Simulation summary

* CaSc2O4 in Pnma: r2SCAN+rVV10 density 3.96 g/cm³, decomposition energy (negative if stable) -24 meV/atom, E$_{coh}$ per atom 6.91 eV/atom [measured: density 3.89 g/cm³]
* AgIr$_7$N$_{16}$ in P1, no. 1: DFT-r2SCAN density 12.40 g/cm³, decomposition energy (negative if stable) 448 meV/atom, E$_{coh}$ per atom 4.95 eV/atom, density of states at the Fermi energy 0.20 per eV per atom
* HfIrSi in Pnma, no. 62: DFT-r2SCAN density 14.07 g/cm³, E$_{coh}$ per atom 7.21 eV/atom, density of states at the Fermi energy 0.577 per eV per atom
* Li$_7$AgMg$_{48}$Sc$_8$O$_{64}$ in I4/mmm, no. 139: DFT-r2SCAN density 3.72 g/cm³, decomposition energy (negative if stable) 40 meV/atom, E$_{coh}$ per atom 5.41 eV/atom
* minrecordite (CaZn(CO$_3$)$_2$): r2SCAN+U density 3.50 g/cm³, decomposition energy (negative if stable) 1 meV/atom [measured: density 3.45 g/cm³ (minrecordite)]
* Li$_2$AgF$_4$ in C2/c, no. 15: DFT-r2SCAN density 4.30 g/cm³, decomposition energy (negative if stable) 33 meV/atom, E$_{coh}$ per atom 3.70 eV/atom